Formula  Space group  Functional  Result
Bi₂CaTe₄(0001) surface  R3̄m, #166  r2SCAN+rVV10  surface energy γ 0.15 J/m²
Nb₂TaLu₃O₁₂  C2/c, #15  DFT-HSE06  calculated VBM–CBM gap 5.24 eV
AlZnON(010) surface  Pmc2₁, #26  DFT-r2SCAN  ionization energy 5.73 eV
W₄Ta₃GeSi₁₃  I4mm, #107  r2SCAN+rVV10  average volume per atom 13.9 Å^3/atom